DFT results

With PBE, we obtain for a (110)-oriented monoclinic aluminum tantalum oxide AlTaO4 surface in C2/m, no. 12 (10.9 Å thick) an average nearest-neighbor distance ⟨dNN⟩ of 1.860 Å, a film thickness measured between the outermost atomic centers of 9.906 Å and a minimum distance between any two atoms of 1.812 Å.
With rVV10, we obtain for an ultrathin sheet of herzenbergite (SnS) (thickness of 3 layers) an average nearest-neighbor distance ⟨dNN⟩ of 2.658 Å, a distance between the outermost atomic planes of 14.43 Å and an average spacing between adjacent layers of 5.758 Å.
With PBE, we obtain for a (10-10)-oriented ε-TaN surface in P-62m, no. 189 (10.6 Å thick) an average nearest-neighbor distance ⟨dNN⟩ of 2.029 Å, a film thickness measured between the outermost atomic centers of 9.034 Å and a minimum distance between any two atoms of 1.926 Å.
With rev-vdW-DF2, we obtain for an ultrathin sheet of orthorhombic ordered TlCl0.5I0.5 in Amm2, no. 38 (thickness of 2 layers) an average nearest-neighbor distance ⟨dNN⟩ of 3.130 Å, a distance between the outermost atomic planes of 9.581 Å and an average spacing between adjacent layers of 6.206 Å.
With PBEsol, we obtain for a (001)-oriented MnP-type NiGe surface (8.6 Å thick) an average nearest-neighbor distance ⟨dNN⟩ of 2.334 Å, a film thickness measured between the outermost atomic centers of 7.426 Å and a minimum distance between any two atoms of 2.325 Å.
Calculations on the (11-20) face of trigonal IrCuAl3 intermetallic in P3m1, no. 156 (4.2 Å thick) with PBE yield an average nearest-neighbor distance ⟨dNN⟩ of 2.493 Å, a film thickness measured between the outermost atomic centers of 2.220 Å and a minimum distance between any two atoms of 2.469 Å.
With PBE, we obtain for a (11-20)-oriented trigonal Cd2Be2S3Te surface in P3m1, no. 156 (5.9 Å thick) an average nearest-neighbor distance ⟨dNN⟩ of 2.271 Å, a film thickness measured between the outermost atomic centers of 5.211 Å and a minimum distance between any two atoms of 2.026 Å.
Calculations on a sheet of SnGeSe2 in Pmc21 (1 layer) with rev-vdW-DF2 yield an average nearest-neighbor distance ⟨dNN⟩ of 2.625 Å, a distance between the outermost atomic planes of 2.702 Å, a lattice parameter a of 4.094 Å and a lattice constant b of 4.379 Å.
Calculations on a (100)-cut slab of yttrium scandium nitride YScN2 (~8 Å slab cut parallel to {110} of the cubic parent structure, with La occupying the outermost Y sites) with PBE yield an average nearest-neighbor distance ⟨dNN⟩ of 2.222 Å, a distance between the outermost atomic planes of 7.073 Å and a distance from a substituent to the closest unsubstituted atom of the slab of 2.275 Å.
Calculations on a (100)-oriented tetragonal strontium nickel tungsten oxide Sr2NiWO6 surface in I4/m, no. 87 (5.6 Å thick) with PBE (remark: not the ground state) yield an average nearest-neighbor distance ⟨dNN⟩ of 1.961 Å, a film thickness measured between the outermost atomic centers of 5.211 Å and a minimum distance between any two atoms of 1.791 Å.
Calculations on a (11-20)-oriented rhombohedral SnGeSeTe surface in R3m, no. 160 (6.3 Å thick) with PBEsol yield an average nearest-neighbor distance ⟨dNN⟩ of 2.639 Å, a film thickness measured between the outermost atomic centers of 4.205 Å and a minimum distance between any two atoms of 2.556 Å.
With PBEsol, we obtain for a (11-20)-oriented trigonal Al2BAs3 surface in P3m1, no. 156 (9.5 Å thick) an average nearest-neighbor distance ⟨dNN⟩ of 2.245 Å, a film thickness measured between the outermost atomic centers of 8.530 Å and a minimum distance between any two atoms of 2.035 Å.